TlInS3 (space group R3m) (+2% biaxial strain in the (0001) plane) was studied in PBE+D3(BJ), where its volume equals 23 Å³ per atom.
Within SevenNet-0 (machine-learned potential), InGaPAs (space group P3m1) is found to have a volume of 25 Å³ per atom.